With r²SCAN, we obtain for a Rh interstitial defect (Rhᵢ) in zinc-blende GaAs in F4̄3m, No. 216 (in the q = -1 charge state) (remark: such values missed their lab check; one k-point can split like atoms by about 0.3 eV) an As 3d core-electron binding energy shift ΔCEBE referenced to defect-free bulk (initial-state model, mean of 3 atoms at a distance of 2.5 Å from the defect centre) of -0.41 eV, an initial-state shift in As 3d core-electron binding energy (ΔCEBE) from its perfect-crystal value, for a single atom 3.1 Å from the defect center of -0.20 eV, an As 3d core-electron binding energy shift ΔCEBE referenced to defect-free bulk (initial-state model, mean of 3 atoms at a distance of 4.1 Å from the defect centre) of -0.25 eV and an initial-state shift in As 3d core-electron binding energy (ΔCEBE) from its perfect-crystal value, for a single atom 4.6 Å from the defect center of -0.20 eV.